Ni2Si (space group Pnma), free-standing 1.05 nm diameter [010] nanowire, 30 atoms per repeat, as Ni20Si10 by r²SCAN (remark: magnetic here, unlike the bulk, perhaps spuriously) -> mean change in bond length after relaxation, relative to the as-cut structure -1.4 %, max. NW cross-sectional width (nucleus to nucleus) 9.9 Å
hexagonal Ti (space group P6_3/mmc), free-standing 0.87 nm diameter [2-1-10] nanowire, 10 atoms per period by r²SCAN (remark: magnetic here, unlike the bulk, perhaps spuriously) -> mean change in bond length after relaxation, relative to the as-cut structure -2.6 %, max. NW cross-sectional width (nucleus to nucleus) 7.8 Å
Al3Zr (space group I4/mmm), free-standing 1.15 nm diameter [100] nanowire, D023 structure, 24 atoms per repeat, as Al18Zr6 by r²SCAN (remark: magnetic here, unlike the bulk, perhaps spuriously) -> mean change in bond length after relaxation, relative to the as-cut structure -1.3 %, max. NW cross-sectional width (nucleus to nucleus) 10.6 Å
trigonal Pd2Al3 (space group P-3m1), free-standing 0.98 nm diameter [2-1-10] nanowire, 20 atoms/cell, cell formula Al12Pd8 by r²SCAN -> mean change in bond length after relaxation, relative to the as-cut structure -1.1 %, max. NW cross-sectional width (nucleus to nucleus) 9.3 Å